Calculated properties

crystal	space group	system	theory	result
AlInGa6As8	I-42m, no. 121	+0.5% uniaxial deformation along [100]	DFT (LDA)	mean electron effective mass 0.03 electron masses
YScIn2N4	I4/mmm	-	SevenNet-l3i5 (machine-learned potential)	lowest optical phonon at the zone centre (negative if imaginary) 122.2 cm⁻¹